[DFT-LDA] Cd3Al2GaAs3Se3 [Cm, no. 8]: electron effective mass m* = 0.05 m_0
[MVS] Ga3Al3N5As [P3m1, no. 156]: DOS within ~0.4 eV of EF = 0.086 states/eV per atom
[r2SCAN+SOC] As2SSe2 [R-3m, no. 166] (remark: doubtful: it includes the strain energy of another functional's geometry): heat of formation = -0.08 eV/atom
[SevenNet-l3i5 (machine-learned potential)] BaZrN2 [I-42d, no. 122] (remark: doubtful: it relaxed to a cell whose proportions differ from the given one's by over 8%): GH = 22.54 GPa, Hill-averaged Young's modulus = 61.88 GPa, C11 = 137.9 GPa, C12 = 68.61 GPa, C13 = 77.43 GPa, C33 = 74.04 GPa